We ran harmonic phonons (r2SCAN+U+rVV10, with PBEsol's Born charges) on Gd₃CuO₆ (space group P-1) and found that its lowest optical phonon at Γ (negative if imaginary) by r2SCAN+U is 76 cm⁻¹, its highest phonon at Γ without the LO shift by r2SCAN+U is 641 cm⁻¹, its lowest phonon among the waves that double the cell (negative if imaginary) by r2SCAN+U is -32 cm⁻¹, its most imaginary phonon (negative, or 0 if there is none) by r2SCAN+U is -32 cm⁻¹ and its top of the phonon spectrum by r2SCAN+U is 658 cm⁻¹.